compound, symmetry, functional, result
cubic AlGa2Zr, Fm-3m, DFT (PBEsol), "density of states within about 0.2 eV of the Fermi level 0.905 states/eV per atom; mean Fermi velocity 4.606 10⁵ m/s; Drude plasma energy (mean over directions) 6.236 eV; resistivity times mean free path, ρλ (mean over directions) 7.737 10⁻¹⁶ Ω m²"
ε-In2S3, -, PET-OMAD-S (machine-learned potential), elastic constant C44 19.92 GPa; Poisson's ratio (Hill average) 0.357; longitudinal speed of sound in a polycrystal 4.717 km/s; transverse speed of sound in a polycrystal 2.222 km/s; elastic Debye temperature 265.8 K